{"formula": "Rh2PdZn3", "sg": "P4/mmm", "case": "-0.5% biaxial strain in the (100) plane", "xc": "PET-OMat-S (machine-learned potential)", "remark": "without LO-TO splitting", "highest zone-center phonon [cm-1]": 216}
{"formula": "Cs2CaMgAs2", "sg": "P-4m2", "xc": "BLYP", "remark": "without LO-TO splitting", "highest zone-center phonon [cm-1]": 224}
{"formula": "HfPt2Au", "sg": "P4/mmm", "case": "on the lattice of HfPt2Ni", "xc": "DFT-r2SCAN", "remark": "without LO-TO splitting", "highest zone-center phonon [cm-1]": 200}
{"formula": "SrBaZnN2", "sg": "I4mm", "xc": "DFT-PBEsol", "remark": "without LO-TO splitting", "highest zone-center phonon [cm-1]": 664}